Calculated properties

PBEsol+D3(BJ) predicts that CH₄N₂O (space group No. 18) (under 2 GPa pressure) has an electron effective mass m* of 1.84 m₀.

rVV10 gives C₂Br₆Zn (space group No. 14) (under 2 GPa pressure) an electron effective mass m* of 0.86 m₀.

r2SCAN+D3(BJ) predicts that GaSCl (space group No. 38) ((001) plane strained biaxially by +0.75%) has an electron effective mass m* of 0.32 m₀.

GGA-PBEsol gives calcium zinc oxide (CaZnO₂) (space group No. 59) ((001) plane strained biaxially by +2.4%) an electron effective mass m* of 0.30 m₀.

v2-sregTM gives NaO₂I (space group No. 15) an electron effective mass m* of 0.53 m₀.

r²SCAN gives InTe (space group C2/m) an electron effective mass m* of 0.16 m₀. In experiments on InTe (tetragonal, I4/mcm), the electron mass is 0.09 m_e.

HISS predicts that potassium lithium hafnium sulfide (K₂Li₂HfS₄) (space group No. 12) (keeping the K₂Li₂HfSe₄ lattice) (remark: doubtful) has an electron effective mass m* of 0.62 m₀.

r²SCAN predicts that MgZn₄Se₄Te (space group No. 44) has an electron effective mass m* of 0.14 m₀.

LDA gives trirutile magnesium tantalate an electron effective mass m* of 1.36 m₀.

r2SCAN+rVV10 predicts that C14H6Mn2O6 (space group P-1) (at 6 GPa) (remark: doubtful) has an electron effective mass m* of 4.98 m₀.

HSE06+D3(BJ) predicts that SiI₃F (space group No. 62) (under 4.5 GPa pressure) (remark: doubtful) has an electron effective mass m* of 0.63 m₀.

GGA-PBEsol gives Pb₄SnSe₂Te₃ (space group No. 166) (remark: doubtful: the gap is so narrow that the bands may be inverted) an electron effective mass m* of 0.12 m₀.

v2-sregTM gives CuBSi4N4 (space group P-43m) (remark: doubtful: the gap is so narrow that the bands may be inverted) an electron effective mass m* of 0.38 m₀.

optPBE-vdW gives lanthanum gold indium oxide (LaAu₂InO₄) (space group No. 12) an electron effective mass m* of 0.43 m₀.

MS0 predicts that InGa4AlSb6 (space group Pmm2) (remark: doubtful: the gap is so narrow that the bands may be inverted) has an electron effective mass m* of 0.02 m₀.

GGA-PBEsol predicts that BeCd4Se5 (space group I-4) has an electron effective mass m* of 0.09 m₀.

HLE16 gives Ca₂TeCl₂ (space group No. 164) an electron effective mass m* of 0.92 m₀.

MGGAC predicts that calcium hafnium oxide (Ca₄Hf₃O₁₀) (space group No. 139) has an electron effective mass m* of 0.54 m₀.

HSE gives MgZn3STe3 (space group Amm2) (-1% uniaxial strain along [100]) an electron effective mass m* of 0.16 m₀.

MVS predicts that CdTe (cadmium telluride) (space group No. 136) (+1.12% [001]/[110] shear strain) has an electron effective mass m* of 0.18 m₀. Experimentally, unstrained CdTe (F-43m) has an electron mass of 0.11 m_e (298 K).

r²SCAN gives silver aluminum tin sulfide (AgAlSnS₄) (space group No. 5) (keeping the AgAlGeS₄ lattice) an electron effective mass m* of 0.35 m₀.

vdW-DF-C09 predicts that rock-salt rubidium fluoride (uniaxial ε_[001] = +2%, ε⊥ = 0) has an electron effective mass m* of 0.46 m₀.

r2SCAN+D3(BJ) gives CTe₂ (carbon ditelluride) (space group No. 60) (remark: doubtful) an electron effective mass m* of 0.69 m₀.

r²SCAN predicts that magnesium ruthenium hydride (Mg₂RuH₆) (space group No. 225) (uniaxial ε_[111] = +2%, ε⊥ = 0) has an electron effective mass m* of 0.71 m₀.